Within r2SCAN + one-dimensional multiphonon theory with HSE06 coupling, Sc on Ga's site next to interstitial F in wurtzite GaN (space group P63mc) (net spin 1 μB at charge 0 and 0 μB at charge -1) (remark: one charge is never the lowest (negative U); from an extrapolated curve; other routes probably dominate; such values missed their lab check badly, and real capture can be far faster) is found to have a hole trapping cross-section at 300 K, direct multiphonon mechanism, trap charge -1 before capture of 3.3e-20 cm².

N_{Si}–C_{Si} in c-Si (net spin moment: 1 μB for charge 0, 0 μB for charge -1) was studied in r2SCAN + one-dimensional multiphonon theory with HSE06 coupling (remark: other routes probably dominate; such values missed their lab check badly, and real capture can be far faster), where its direct NMP electron capture cross section, 300 K, charge state 0 equals 1.1e-17 cm².

Within HISS + one-dimensional multiphonon theory with HSE06 coupling, the F_{O} defect in alpha-quartz GeO2 (net spin moment: 0 μB for charge +1, 1 μB for charge 0) (remark: one charge is never the lowest (negative U); one vibration describes it poorly; from an extrapolated curve; other routes probably dominate; near or past the s-wave limit, so it only shows fast capture; such values missed their lab check badly, and real capture can be far faster) is found to have a direct NMP electron capture cross section, 300 K, charge state +1 of 6.1e-14 cm².

The As_{Ga} defect in monoclinic Ga2O3 (6-coordinate Ga site, mean Ga–O bond length 2.00 Å, spin-only moments 1 μB (charge +1) and 0 μB (charge 0), charge +1 in a higher-lying local minimum) was studied in HISS + one-dimensional multiphonon theory with HSE06 coupling (remark: one charge is never the lowest (negative U); near or past the s-wave limit, so it only shows fast capture; such values missed their lab check badly, and real capture can be far faster), where its direct NMP electron capture cross section, 300 K, charge state +1 equals 1.2e-13 cm².

Within r2SCAN + one-dimensional multiphonon theory with HSE06 coupling, C_{i}–Cl_{C} in 4H-SiC (space group No. 186) (hexagonal C site, spin moment 0 μB in charge state +1 and 1 μB in charge state 0, metastable in charge state +1) (remark: it has rearranged away from the named sites; from an extrapolated curve; such values missed their lab check badly, and real capture can be far faster) is found to have a direct NMP electron capture cross section, 300 K, charge state +1 of 6.9e-14 cm².

Within HISS + one-dimensional multiphonon theory with HSE06 coupling, V_{In}–Ti_{In} in c-In2O3 (on In bonded to 6 O at 2.18 Å on average and In bonded to 6 O at 2.19 Å on average, magnetization 2 μB per cell at charge +2 and 1 μB per cell at charge +1) (remark: the same atoms are lower as another defect; other routes probably dominate; such values missed their lab check badly, and real capture can be far faster) is found to have a direct NMP electron capture cross section, 300 K, charge state +2 of 2.7e-17 cm².

Within r2SCAN + one-dimensional multiphonon theory with HSE06 coupling, As_{Si}–Al_{Si} in alpha-quartz SiO2 (net spin moment: 1 μB for charge -1, 0 μB for charge -2) (remark: one charge is never the lowest (negative U); the pair isn't bound at some charges; the repulsion is overstated; such values missed their lab check badly, and real capture can be far faster) is found to have a direct NMP electron capture cross section, 300 K, charge state -1 of 7.7e-19 cm².

Si_{N}–Mg_{Si} in beta-Si3N4 (space group No. 176) (3-coordinate N site, mean N–Si bond length 1.73 Å, spin-only moments 1 μB (charge 0) and 0 μB (charge -1), charge -1 in a higher-lying local minimum) was studied in HSE06 + one-dimensional multiphonon theory (remark: such values missed their lab check badly, and real capture can be far faster), where its direct NMP electron capture cross section, 300 K, charge state 0 equals 1.6e-18 cm², its direct NMP electron capture cross section, 150 K, charge state 0 equals 1.2e-18 cm², its direct NMP electron capture cross section, 450 K, charge state 0 equals 2.8e-18 cm², its electron capture coefficient Cn at 300 K by direct multiphonon capture, initial charge state 0 equals 2.2e-11 cm³/s and its Eσ for electron capture near 300 K, initial charge state q = 0 equals 0.03 eV.

H_{i}–Zn_{Al} in α-Al2O3 (net spin moment: 2 μB for charge +2, 1 μB for charge +1) was studied in HSE06 + one-dimensional multiphonon theory (remark: it has rearranged away from the named sites; one vibration describes it poorly; such values missed their lab check badly, and real capture can be far faster), where its hole trapping cross-section at 300 K, direct multiphonon mechanism, trap charge +1 before capture equals 1.4e-21 cm², its hole trapping cross-section at 450 K, direct multiphonon mechanism, trap charge +1 before capture equals 3.5e-20 cm², its hole capture coefficient Cp at 300 K by direct multiphonon capture, initial charge state +1 equals 1.1e-14 cm³/s and its thermal activation energy of σp near 300 K, hole capture by the defect in charge state +1 equals 0.23 eV.

Ga on Ti's site in rutile TiO2 (space group P42/mnm) (net spin 2 μB at charge +1 and 1 μB at charge 0) was studied in DD-r2SCAN + one-dimensional multiphonon theory with HSE06 coupling (remark: depends on the cell's size; the host also self-traps holes; from an extrapolated curve; such values missed their lab check badly, and real capture can be far faster), where its hole trapping cross-section at 300 K, direct multiphonon mechanism, trap charge 0 before capture equals 3.4e-16 cm².

Within DD-r2SCAN + one-dimensional multiphonon theory with HSE06 coupling, V_{C}–Be_{C} in diamond (C) (net spin moment: 2 μB for charge -2, 1 μB for charge -3) (remark: an unsure charge correction; from an extrapolated curve; the repulsion is overstated; such values missed their lab check badly, and real capture can be far faster) is found to have a direct NMP electron capture cross section, 300 K, charge state -2 of 1.1e-22 cm².

Within DD-r2SCAN + one-dimensional multiphonon theory with HSE06 coupling, V_{Zn}–N_{O} in wurtzite ZnO (space group No. 186) (total spin moment of 2 μB in the +1 charge state and 1 μB in the 0 charge state, with a metastable structure in the +1 charge state) (remark: one charge is never the lowest (negative U); from an extrapolated curve; such values missed their lab check badly, and real capture can be far faster) is found to have a hole trapping cross-section at 300 K, direct multiphonon mechanism, trap charge 0 before capture of 1.3e-19 cm².

F_{i}–Ca_{Hf} in monoclinic HfO2 (space group No. 14) (total spin moment of 1 μB in the -2 charge state and 0 μB in the -3 charge state, with a metastable structure in the -3 charge state) was studied in HISS + one-dimensional multiphonon theory with HSE06 coupling (remark: one charge is never the lowest (negative U); the host also self-traps holes; from an extrapolated curve; other routes probably dominate; depends on where the coupling is taken; such values missed their lab check badly, and real capture can be far faster), where its hole trapping cross-section at 300 K, direct multiphonon mechanism, trap charge -3 before capture equals 1.3e-16 cm².

Within HSE06 + one-dimensional multiphonon theory, the Zn_{Sn} defect in rutile SnO2 (net spin moment: 2 μB for charge 0, 1 μB for charge -1) (remark: the same atoms are lower as another defect; the carrier changes its orbital on the way; from an extrapolated curve; other routes probably dominate; depends on where the coupling is taken; such values missed their lab check badly, and real capture can be far faster) is found to have a direct NMP electron capture cross section, 300 K, charge state 0 of 2.1e-17 cm², a direct NMP electron capture cross section, 150 K, charge state 0 of 1.6e-17 cm², a direct NMP electron capture cross section, 450 K, charge state 0 of 2.4e-17 cm², an electron capture coefficient Cn at 300 K by direct multiphonon capture, initial charge state 0 of 5e-10 cm³/s and an Eσ for electron capture near 300 K, initial charge state q = 0 of 0.01 eV.

Within DD-r2SCAN + one-dimensional multiphonon theory with HSE06 coupling, the O_{i} defect in monoclinic ZrO2 (net spin moment: 0 μB for charge 0, 1 μB for charge -1) (remark: a lower electronic state was found; one charge is never the lowest (negative U); one vibration describes it poorly; from an extrapolated curve; such values missed their lab check badly, and real capture can be far faster) is found to have a direct NMP electron capture cross section, 300 K, charge state 0 of 9.5e-16 cm².

Re on Al's site in wurtzite AlN (space group P63mc) (net spin 4 μB at charge 0 and 5 μB at charge -1, in a metastable form at charge 0) was studied in DD-r2SCAN + one-dimensional multiphonon theory with HSE06 coupling (remark: such values missed their lab check badly, and real capture can be far faster), where its direct NMP electron capture cross section, 300 K, charge state 0 equals 1.5e-18 cm².